Task: estimate the rev-vdW-DF2 result for the reaction SiH2I2* → SiH2I* + I* on Si-terminated tetragonal MoSi2(112) precovered with 5.6 I per nm² (1.24 nm² cell) (remark: the barrier may be far too high, as the path may not begin at the reactant's lowest pose; the surface itself rearranges; the layer rearranges into a higher form than its reference, and a lower one may exist; the search may have missed a lower arrangement of the layer).
Answer: breaking Si-I bond distance at the TS 3.05 Å, magnitude of the TS imaginary frequency with the slab atoms held fixed 92 cm^-1, transition-state net Bader charge of the adsorbate -0.24 e and ZPE(TS) − ZPE(reactant state) -0.05 eV